DFT results

MnInGaAlO$_{6}$ in P31m, #157, transition: Curie by r2SCAN disordered spins → mean-field Curie temperature from disordered local moments 532 K